DFT results

[PBEsol] wurtzite AlN with In on 4.17% of the cation sites and Gd on 4.17% of the cation sites, stress-free, one quasi-random Al44In2Gd2N48 cell, lowest unconstrained path found for polarization reversal in 48 formula units (remark: not checked against measurements): polarization reversal barrier = 80.7 meV per formula unit
[DD-RSH-CAM] YAG (yttrium aluminum garnet), substitutional barium on the yttrium site (remark: a lower state may be missing; the host's gap may be too wide; this method missed its lab check): donor level (+1/0) above E_v = 2.00 eV, donor ionization energy (+1/0) = 6.08 eV, acceptor ionization energy (0/-1) = 2.34 eV, acceptor level (0/-1) below E_c = 5.74 eV
[ωB97M-V//ωB97X-D3(BJ)] the gas-phase dissociation InMe2(NMe2)⁺ → InMe2 + NMe2⁺ (rearranged) (remark: not checked against measurements): 0 K dissociation energy = 1.50 eV
[HSE06] rhombohedral perovskite lanthanum aluminum oxide, complex of substitutional fluorine on the oxygen site and a lanthanum vacancy, in its lowest form at each charge (remark: rough, as the host's stress is far from linear; the supercell may bias an open shell's anisotropy; it may have changed its form; not checked against measurements): ε(0/-1) − E_VBM for the lowest-energy orientation under [100] uniaxial stress at +1% strain = 0.493 eV
[PBEsol on HSE06 geometries] 4H-SiC (P63mc), C on Si's site next to Mg on Si's site, 4H polytype, charge +1, spin 3/2, on the hexagonal site of Si and the quasi-cubic site of Si, about Cs symmetry, nucleus: Si with 4 C at 1.85 to 1.88 Å, 1.85 Å from the atom with the most spin, mean of 2 alike (remark: the isotropic part lacks core polarization): Si-29 contact hyperfine constant = 11.7 MHz, anisotropic ²⁹Si hyperfine constant b (A∥ = a + 2b) = -0.50 MHz
[HSE06] SiO₂-on-silicon system with (110) substrate orientation, added O atom (bonded to 2 Si at 1.61 to 1.65 Å with an angle of 138°; 0.7 Å into the Si from the interface) at interstitial O (charge 0; 0.7 Å into the Si from the interface) in a stack (remark: one small model of the interface): IAO partial charge on O in the ground state = -0.91 e
[optB88-vdW//rev-vdW-DF2] the reaction Rh(acac)3* → Rh(CH3C(O)CHC(CH2)O)(acac)2* + H* on Rh(211) precovered with 1.1 acac per nm², 1.78 nm² cell, acac: acetylacetonate (remark: the same calculation in rev-vdW-DF2 missed its lab check on clean surfaces' barriers; the barrier may be too high, as the path starts above the reactants' lowest state): activation energy (E_a) relative to the adsorbed reactant state = 1.04 eV, change in transition-state energy from the clean surface, with both energies relative to the gas = 0.44 eV
[r2SCAN+rVV10//rev-vdW-DF2] reaction Al(N(CH3)2)I2* → Al(N(CH3)2)I* + I* on Al/Cu-terminated θ-CuAl2(101) (remark: this method puts whole depositions too far uphill): energy change of the surface reaction, each species adsorbed on its own = -0.09 eV
[r2SCAN with semicore states] non-crystalline In–Ga–Zn oxide with [In]:[Ga]:[Zn] = 1:2:1, Zn atom (bonded to 5 O at 1.96 to 2.39 Å), defect-free, quenched sample 5 (remark: such values missed their lab check; a learned potential made the glass): ⁶⁷Zn NQCC (C_Q) = -18.7 MHz
[r2SCAN molecular dynamics] (2×1)-reconstructed germanium (100) surface with one chlorine atom bonded to each dimer atom, recoil ejection of GeCl from the surface, kick 50° from the outward normal at a random open azimuth to the group GeCl as a whole, which has 3 Ge-Ge bonds to the surface and whose Ge lies 2.03 Å below the highest atom, 1.28 nm² cell at 0 K, one trajectory after a recoil of 10.4 eV: potential energy change at 148.96 fs = 4.19 eV, potential energy change at 174.03 fs = 4.73 eV, potential energy change at 203.47 fs = 5.29 eV, potential energy change at 243.37 fs = 4.89 eV, potential energy change at 288.73 fs = 5.34 eV
[PBEsol] Sr/Zr co-doped rocksalt AlN with 8.33% Sr and 8.33% Zr on the cation sites, stress-free, one quasi-random Al40Sr4Zr4N48 cell (remark: the same calculation in r2SCAN+rVV10 missed its lab check): E − E_wz = 287.9 meV per formula unit
[LAK on r2SCAN geometries] non-crystalline In–Ga–Zn oxide with [In]:[Ga]:[Zn] = 2:1:3, O atom (bonded to 1 In, 1 Ga and 1 Zn; 2.13 Å from the defect) at interstitial H (charge +1; as a hydroxyl; nearest metals Zn at 2.4 Å, In at 2.7 Å, In at 2.7 Å, Zn at 2.9 Å and Zn at 3.0 Å) (remark: such values missed their lab check; a learned potential made the glass): oxygen-17 quadrupolar coupling C_Q = 3.88 MHz
[collision-limit rate theory on PW6B95-D3(BJ)//ωB97X-D3(BJ)] Ni(CH₃O)Cl + CH₃OH → Ni(CH₃O)₂ + HCl (gas-phase protonolysis) (remark: the same calculation in ωB97M-V missed its lab check on rates; no saddle was found, and the real rate may be far lower): log10 of an upper limit on the rate constant (cm³ molecule⁻¹ s⁻¹) at 100 °C in the high-pressure limit = -20.8, log10 of an upper limit on the rate constant (cm³ molecule⁻¹ s⁻¹) at 200 °C in the high-pressure limit = -18.7, log10 of an upper limit on the rate constant (cm³ molecule⁻¹ s⁻¹) at 300 °C in the high-pressure limit = -17.3, log10 of an upper limit on the rate constant (cm³ molecule⁻¹ s⁻¹) at 400 °C in the high-pressure limit = -16.3
[RPBE] rock-salt ZrN (Fm-3m), F migration by the vacancy mechanism, path: the lowest for long-range travel, on N's site, paired with a vacancy of N (remark: not checked against measurements): E_mig = 2.27 eV, activation volume for migration (positive when the barrier increases with pressure) = 6.7 Å^3, lowest slope of migration energy vs. tensile biaxial strain in the (001) plane among hop orientations = -213 meV/%, strain derivative of the migration barrier for biaxial strain in the (001) plane (tensile positive), maximum over orientations = -103 meV/%, lower limit over orientations of the slope of hopping barrier versus tensile strain, uniaxial loading along [100] = -106 meV/%, highest change in migration barrier per unit tensile strain over all orientations, uniaxial stress along [100] = -16 meV/%
[LAK on r2SCAN geometries] Be-substituted BAs (F-43m, 1.56% Be occupancy on the B site, 5.7×10²⁰ cm⁻³), periodic array of neutral dopants, at the undoped r2SCAN lattice, no spin-orbit coupling (remark: not checked against measurements): free holes per dopant = 1
[HSE06] interstitial Zn near the a-SiO₂/a-InGaZnO₄ interface (model 2), 3.9 Å into the amorphous SiO2 from interface 2, bonded to 3 O at charge +2, unbonded at charge 0 (remark: one site in one model; one charge is only metastable; not converged with the cell's size; its depth differs with its charge; this method missed its lab check; includes rebonding): mass-weighted structural difference between the equilibrium geometries in charge states +2 and 0 = 24.6 amu^½ Å